1. ZrCr2N3 (Fmmm, orthorhombic), neutral nitrogen vacancy defect (Vac_{N}) (next to 5 Cr and 1 Zr), 24-atom cell, from the pure elements: DFT-PBEsol energy of formation 1.55 eV
2. Si2GeN4 (P1), neutral N vacancy (site 9 of 16), 28-atom cell, from the pure elements: DFT (r2SCAN) energy of formation 4.59 eV